| Formula | Space group | Case | Theory | Remark | Result |
|---|---|---|---|---|---|
| MgZn7Se8 | F-43m | Sn on Zn's site, an ordered alloy, on the 4b site with 4 Se neighbours at a mean 2.47 Å | DD-RSH-CAM | - | free-to-bound emission linewidth at room temperature (hole capture in charge state +1) 0.40 eV |
| zinc-blende ZnS | - | N-on-S substitution | DFT-HSE06 | not converged with the cell's size; a lower state may be missing; not checked against measurements | spectral width of the emission at room temperature (e⁻ capture, initial q = 0) 0.40 eV |
| ordered AlSb0.125As0.875 | F-43m | Ta-on-Al substitution, an ordered alloy, on the 16e site with 4 As neighbours at a mean 2.48 Å | DD-RSH-CAM | - | spectral width of the emission at room temperature (e⁻ capture, initial q = +1) 0.20 eV |
| Dy2O3 | Ia-3 | Br on O's site | DD-RSH-CAM | a lower state may be missing; this method missed its lab check on levels | free-to-bound emission linewidth at room temperature (hole capture in charge state 0) 0.65 eV |
| Al2SbAs | P-4m2 | Ru on Al's site, an ordered alloy | DFT-HSE06 | - | spectral width of the emission at room temperature (e⁻ capture, initial q = +1) 0.24 eV |
| ordered Mg0.25Zn0.75Se | P-43m | Sb-on-Se substitution, an ordered alloy | DD-RSH-CAM | this method missed its lab check on levels | spectral width of the emission at room temperature (e⁻ capture, initial q = 0) 0.41 eV |
| polar orthorhombic zirconia | - | Au-on-Zr substitution | DD-RSH-CAM | - | spectral width of the emission at room temperature (e⁻ capture, initial q = -1) 0.81 eV |
| ordered In0.25Al0.75As | P-43m | Pd-on-In substitution, an ordered alloy | DD-RSH-CAM | - | spectral width of the emission at room temperature (e⁻ capture, initial q = 0) 0.25 eV |
| tetragonal lead titanate | - | Ni-on-Ti substitution | DFT-HSE06 | this method missed its lab check on levels | spectral width of the emission at room temperature (e⁻ capture, initial q = -1) 0.61 eV |
| ordered Ga0.75Al0.25P | P-43m | Li-on-Ga substitution, an ordered alloy | DD-RSH-CAM | may be too deep | spectral width of the emission at room temperature (e⁻ capture, initial q = -1) 0.35 eV |
| monoclinic arsenic telluride | - | Ti-on-As substitution, on the 4i site with 6 Te neighbours at a mean 2.87 Å | DFT-HSE06 | this method missed its lab check on levels | spectral width of the emission at room temperature (e⁻ capture, initial q = +1) 0.23 eV |
| Mg3CdTe4 | P-43m | In on Cd's site, an ordered alloy | DD-RSH-CAM | a charge may not be stable; this method missed its lab check on levels | free-to-bound emission linewidth at room temperature (hole capture in charge state 0) 0.40 eV |